First-principles data

PBE+D3(BJ) gives β-Ge3N4(0001) (7.8 Å thick) (remark: doubtful: it includes the strain energy of another functional's geometry) a surface formation energy of 2.20 J/m².
PBE predicts that neutral Va_Ga in AlGaP2 in P-4m2, tetragonal (32-atom supercell) (remark: doubtful: the moment doesn't fit the electron count, so bands are partly filled on this k-mesh) has a M_tot per cell of 1.889 μB and a max. atomic spin moment ms of 0.372 μB.
WC predicts that Zr in Cmcm, orthorhombic has a density of electronic states g(E) within roughly 0.4 eV on either side of the Fermi level of 1.130 states/eV per atom.
PET-OMat-S (machine-learned potential) predicts that Ta_Hf (site 2 of 2) in Hf2GeSiO8 in C2, monoclinic (1 in every 4 substituted) has a substitution energy of 3.45 eV.
r²SCAN predicts that Ta_W in W2MoN3 in P-6m2, hexagonal (1 in every 8 substituted) has a substitution energy of -2.56 eV.
r²SCAN gives PdNiSi2(010) in P2_1/m, monoclinic (6.7 Å thick) a workfunction of 4.73 eV.
HSE06 predicts that Y substituting for Hf in Li6Hf2O7 in C2/c (1 in 4) has a calculated maximum bandgap in the neighbourhood of the Fermi energy of 5.058 eV and a calculated HOMO-LUMO energy gap ΔEHL of 0.000 eV.
HSE06@PBE gives a film with its surfaces parallel to the (110) planes of InAs (~9 Å thick, outermost As replaced by N) an ionization potential of 5.21 eV.